Compound & Symmetry & System & Theory & Remark & Result \\
\hline
InAlAsSb & P3m1, trigonal & - & HSE06 & - & theoretical band gap 0.65 eV \\
Sr9In3O2 & P-3m1 & Ca substituting for Sr (12-fold site), 1 in 18 & OFR2 & - & density of states within about 0.4 eV of the Fermi level 0.755 states/eV per atom \\
corundum-type In2O3 & R-3c, rhombohedral & indium-site palladium, substitution level 1/12 & r2SCAN & - & lattice constant a 5.495 Å; lattice constant c 14.53 Å; mean distance from the doped site to its 6 nearest neighbours 2.131 Å; change in volume per atom -0.716 % \\
intermetallic PtNi5Al6 & Cmmm, orthorhombic & - & HSE06 & doubtful: it includes the strain energy of another functional's geometry & formation energy -0.79 eV/atom \\
Al4PAs2Sb & I-4, tetragonal & - & optB88-vdW & doubtful & mean electron effective mass 0.20 m_e \\
(100)-oriented intermetallic FePt2Ga surface & I4/mmm, tetragonal & t_film = 3.9 Å & PBEsol & doubtful & spin polarisation near the Fermi level -52.50 % \\
Cs3H2F & I4/mmm, tetragonal & - & PBEsol & - & hole mass (harmonic mean over directions) 0.803 m_e; shear modulus (Hill average) 8.61 GPa; Young's modulus (Hill average) 21.43 GPa; elastic constant C11 24.58 GPa; elastic constant C12 12.29 GPa \\
intermetallic TaNbPt4Al10 & Cmmm, orthorhombic & - & HSE06 & - & formation energy -0.72 eV/atom \\
(100)-oriented Fr2MoOCl5 surface & I4mm, tetragonal & t_film = 3.6 Å & r2SCAN+D3(BJ)-ATM & - & net magnetic moment 0.11 μB/atom \\
B1 HfC & - & hafnium-site nickel, substitution level 1/16 & PBEsol & - & substitution energy 5.96 eV \\
magnesium lanthanum rhodium silicide (MgLaRhSi2) & I-4m2, tetragonal & - & MS1 & - & density of states within about 0.4 eV of the Fermi level 0.461 states/eV per atom \\
Ba2MgCu3As4 & P-4m2 & neutral Cu vacancy (4-fold site), 30-atom cell, from the pure elements & HSE06 & doubtful: it includes the strain energy of another functional's geometry & formation energy 1.00 eV \\